crystal & system & method & remark & result \\
\hline
gas-phase reaction Zn(tBu)Cl → ZnHCl + Me2C=CH2 & - & transition-state theory on CCSD(T)//PBE0-D3(BJ) & not checked against measurements & common logarithm of the unimolecular rate coefficient in the high-pressure limit (s⁻¹), 200 °C -10.8; common logarithm of the unimolecular rate coefficient in the high-pressure limit (s⁻¹), 300 °C -6.4; common logarithm of the unimolecular rate coefficient in the high-pressure limit (s⁻¹), 400 °C -3.4 \\
OH-covered wurtzite CoO(0001) (5.7 bridging OH/nm²) as a model for the native oxide on Co & reaction RuCp2 → C10H9Ru* + H* (by C-H scission, and then H2O leaves to the gas, taking the surface's OH with it; RuCp2 = bis(cyclopentadienyl)ruthenium), cell footprint 1.40 nm² & r2SCAN+rVV10 & this method missed its lab check on barriers; a higher saddle may lie on the way; an unconfirmed saddle & activation barrier relative to the adsorbed state 0.77 eV; transition-state energy relative to the separated reactants 0.00 eV \\
the aqueous reaction H3PO4 + SiF3(OGe(OH)3) → SiF3(OP(O)(OH)2) + Ge(OH)4 & undissociated molecules at 1 mol/L in pure water, no explicit solvent & r2SCAN-D4/SMD//B3LYP-D4 & checked against only a few measurements & ΔG_rxn at 25 °C 19.9 kJ mol⁻¹ \\
clean (110) surface of molybdenum & reaction [C5H4N]* + Mo(cht)(CO)3 → [C5H4N]Mo(cht)(CO)2* + CO (Mo(cht)(CO)3 = tricarbonyl(cycloheptatriene)molybdenum) at a full inhibitor layer of pyridine (bound by pyridine → C5H4N* + ½ H2; 4.6 per nm²), cell footprint 1.54 nm² & optB88-vdW//r2SCAN+rVV10 & not checked against measurements; a higher saddle may lie on the way; from a constrained structure, not a true saddle & transition-state energy relative to the separated reactants 4.19 eV; activation barrier relative to the adsorbed state 4.93 eV \\